DFT results

## IrRhAgGa [F-43m, #216], keeping the IrRhZnGa lattice
hybrid DFT (HSE06) results
electronic density of states near the Fermi level (within about 0.2 eV): 0.510 states/eV per atom
average electron speed at the Fermi level: 6.818 10⁵ m/s

## Ca2PtGaN [P4/mmm]
hybrid DFT (HSE06) results
calculated bandgap: 0.00 eV

## In2Al3As5 [I-4m2, #119], external pressure of 1 GPa
r²SCAN+SOC results
calculated minimum vertical band gap: 1.402 eV

## Zr3CN [R32, #155]
SevenNet-0 (machine-learned potential) results
single-crystal elastic constant C44: 63.21 GPa
ν (Hill average): 0.350
vL (polycrystal): 6.346 km s⁻¹
transverse elastic wave velocity in the polycrystal: 3.045 km s⁻¹
θD^el: 410.6 K

## BeZnSnSiAs4 [I-4]
DFT-LDA results
formation enthalpy: -0.15 eV atom⁻¹

## ScGaAl2N4 [Cm, #8]
SevenNet-l3i5+D3(BJ) (machine-learned potential) results
formation enthalpy: -1.29 eV atom⁻¹

## In2Ga2As3Sb [P3m1, #156], +1% biaxial (0001) strain at constant perpendicular cell length
PET-OMat-S (machine-learned potential) results
ΔE vs. the undeformed cell: 1.855 meV atom⁻¹
mean in-plane stress (negative in compression): 1.023 GPa

## Ca2PbBr6 [C2/m, #12], biaxial ε∥ = +2.4%, (001) plane
r²SCAN+D3(BJ) results
ΔE vs. the undeformed cell: 3.405 meV atom⁻¹
mean in-plane stress (negative in compression): 0.651 GPa

## SrMg4Sc [F-43m, #216], +2.4% [110] uniaxial strain, lateral dimensions fixed
DFT (PBEsol) results
electronic density of states near the Fermi level (within about 0.2 eV): 0.898 states/eV per atom
ΔE vs. the undeformed cell: 3.156 meV atom⁻¹
uniaxial stress (tension positive): 1.488 GPa

## La2CP3 [Imm2, #44], keeping the La2B3C lattice
optB88-vdW results
electronic density of states near the Fermi level (within about 0.2 eV): 0.411 states/eV per atom

## TaIr [Cmmm], on the lattice of VIr
hybrid DFT (HSE06) results
lowest optical phonon frequency at Γ (imaginary shown as negative): 121.8 cm⁻¹

## Be5Ti [P6/mmm, #191], keeping the Be5Hf lattice
PBEsol+DMFT results
calculated bandgap: 0.00 eV